Compound	System	Method	Remark	Result
zinc blende GaN doped with 4.17% Sb on the cation sites	zero stress, one Ga46Sb2N48 special quasirandom structure (SQS)	DFT-r2SCAN	the same calculation in HSE06 missed its lab check	computed band-gap energy (counting any defect levels) 0.50 eV
polar orthorhombic (Pca21) HfO2 with Ti on 6.25% of the cation sites	(001) epitaxial film, biaxial strain of -2%, alloy modelled by one Hf30Ti2O64 SQS, spatially uniform switching by oxygen transit through the metal planes, via Pbcm	HSE06 on r2SCAN+rVV10 geometries	-	computed band-gap energy (at the transition state) 4.75 eV
Hf0.5Zr0.5O2:Al (Pca2₁, 6.25% cation-site substitution, 1.56% of O sites vacant for charge balance)	ε = -3% (biaxial), (001) film, Hf15Zr15Al2O63 SQS supercell, uniform P reversal, spacer and polar layers trading places	HSE06 on r2SCAN+rVV10 geometries	-	computed band-gap energy (at the transition state) 5.13 eV
h-BN-like Al0.75Sc0.25N with 18.8% Ge and 6.25% compensating vacancies on the cation sublattice, constrained to be planar	zero stress, one Al24Sc12Ge9N48 special quasirandom structure (SQS)	HSE06 on r2SCAN+rVV10 geometries	this method missed its lab check	computed band-gap energy (counting any defect levels) 3.22 eV
tetragonal (P42/nmc) ZrO2 with Sc on 6.25% of the cation sites, compensating vacancies on 1.56% of the O sites and uncompensated vacancies on 1.56% of the O sites	stress-free, one quasi-random Zr30Sc2O62 cell	r2SCAN+rVV10	not checked against measurements	computed band-gap energy (counting any defect levels) 1.44 eV
bilayer of α-In2Se3-type Ga2Se3 (fourfold side up) on α-In2Se3-type Ga2Se3 (fourfold side down) in AbBcA CaBbC stacking	sites labeled bottom to top, uppercase for anions and lowercase for cations	optB86b-vdW	not checked against measurements	computed band-gap energy 0.76 eV
Hf-doped rutile TiO2 (1 Hf replacing Ti in 8 formula units)	P1 phase, epitaxially strained in the (101) plane to match MoO2	HSE06 on r2SCAN+rVV10 geometries	not checked against measurements; for one orientation of the dopants	computed band-gap energy 3.67 eV
Hf0.5Zr0.5O2:Si (6.25 cat%) in the monoclinic P21/c phase	in-plane lattice fixed to the polar phase's (111) plane at -3% biaxial strain, most stable orientation of this phase, one Hf15Zr15Si2O64 special quasirandom structure	HSE06 on r2SCAN+rVV10 geometries	not checked against measurements; the monoclinic phase is strongly distorted	computed band-gap energy (counting any defect levels) 5.72 eV
bulk w-Al0.86Sc0.14N	ordered alloy with zigzag chains of the rarer cation, stress-free	HSE06 on r2SCAN+rVV10 geometries	not checked against measurements	computed band-gap energy 4.85 eV
wurtzite AlN with In on 8.33% of the cation sites	(0001) film at +1% biaxial strain, one quasi-random Al44In4N48 cell, lowest unconstrained path found for polarization reversal in 48 formula units	HSE06 on r2SCAN+rVV10 geometries	-	computed band-gap energy (at the transition state) 4.38 eV
wurtzite AlN doped with 25% Sc on the cation sites	(0001) film, equibiaxial strain -1%, one SQS realization, cell contents Al36Sc12N48	DFT-PBEsol	the same calculation in HSE06 missed its lab check	computed band-gap energy (counting any defect levels) 3.61 eV
Hf0.5Zr0.5O2:Y (Pca2₁, 6.25% cation-site substitution, 1.56% of O sites vacant for charge balance)	in-plane lattice fixed to the polar phase's (111) plane at -2% biaxial strain, most stable orientation of this phase, one Hf15Zr15Y2O63 special quasirandom structure	DFT-PBEsol	not checked against measurements	computed band-gap energy (counting any defect levels) 3.36 eV
polar orthorhombic (Pca21) ZrO2	(011) film, ε_xx = ε_yy = -3%	DFT-PBEsol	not checked against measurements	computed band-gap energy 3.88 eV
tetragonal P42/nmc HfO2 with Gd and Nb substituting 6.25% and 6.25% of the cations, respectively	zero stress, one Hf28Gd2Nb2O64 special quasirandom structure (SQS)	HSE06 on r2SCAN+rVV10 geometries	not checked against measurements; the tetragonal cell is distorted, and is tetragonal only on average; 4f levels left out	computed band-gap energy (counting any defect levels) 4.91 eV
polar orthorhombic (Pca21) ZrO2 with Sn on 3.12% of the cation sites	0 GPa, one Zr31SnO64 quasirandom supercell, spatially uniform +P to −P switching, cross-plane oxygen motion through Pbcm	HSE06 on r2SCAN+rVV10 geometries	-	computed band-gap energy (at the transition state) 5.38 eV
anatase TiO2 with 1 Mg for Ti and 2 Ta for Ti in 16 formula units	lowest arrangement found, stress-free, space group P-4m2	DFT (LDA)	not checked against measurements	computed band-gap energy 2.16 eV